Simulation summary

With DFT (PBEsol), we obtain for a boron atom occupying a carbon lattice site (BC) in hexagonal C1 Ge1 Si2 [P6₃mc] (1 in every 8 substituted) a lattice constant a of 3.434 Å, a lattice constant c of 11.88 Å, a mean distance from the doped site to its 4 nearest neighbours of 2.044 Å and a change in volume per atom of 0.972 %.
With r2SCAN meta-GGA, we obtain for GeSb2SeTe3 [R3m] (remark: doubtful: it includes the strain energy of another functional's geometry) a formation energy of -0.11 eV per atom.
With r2SCAN+D3(BJ), we obtain for a gallium atom occupying a silicon lattice site (GaSi) in cubic C3 Ge1 Si4 [P4̄3m] (1 in every 32 substituted) a density of states within about 0.4 eV of the Fermi level of 0.125 states/eV per atom.
With DFT-LDA, we obtain for a (001) slab of tetragonal Na4 S4 Sn1 [P4̄2₁c] (10.4 Å thin film) (remark: doubtful: it includes the strain energy of another functional's geometry) a surface energy of 0.46 J/m².
With DFT (PBE), we obtain for cubic Au1 Sb2 [Pa3̄] a density of states within about 0.4 eV of the Fermi level of 0.440 states/eV per atom.
With r2SCAN+D4, we obtain for a neutral gallium-on-indium antisite (GaIn) in hexagonal Al1 Ga1 In2 O6 [P6̄m2] (relative to the pure elements, supercell of 30 atoms) a formation energy of -0.25 eV.
Calculations on an iron atom occupying an osmium lattice site (FeOs) in A15 Mo₃Os [Pm3̄n] (1 in every 8 substituted) with DFT (PBEsol) yield a density of states within about 0.4 eV of the Fermi level of 0.957 states/eV per atom, a spin polarisation near the Fermi level of 1.62 %, a net spin moment of the cell of 2.111 μB and a largest spin moment on one atom of 1.892 μB.
With DFT (PBEsol), we obtain for a neutral indium vacancy (VIn) in orthorhombic Cu2 Ga1 In1 O4 [Pmma] (relative to the pure elements, supercell of 32 atoms) a formation energy of 5.62 eV.
With DFT (PBEsol), we obtain for trigonal Cd3 S2 Se1 [P3m1] a lattice constant a of 4.182 Å and a lattice constant c of 20.52 Å.
Calculations on Fe substituting for Mo in WMoSe4 [P-6m2] (under -1.6% of biaxial strain in the (0001) plane, 1 in 4) with PBE+D3(BJ) yield a substitution energy of 2.29 eV.
Calculations on the neutral oxygen self-interstitial (Oᵢ) in wurtzite MgO (O-rich case, periodic cell with 36 atoms) with r2SCAN meta-GGA yield a formation energy of 1.50 eV.
With r2SCAN meta-GGA, we obtain for Ca substituting for Sr in SrPtAs [P63/mmc] (25% Ca) a lattice constant a of 4.251 Å, a lattice constant c of 8.872 Å, a mean distance from the doped site to its 12 nearest neighbours of 3.216 Å and a change in volume per atom of -2.407 %.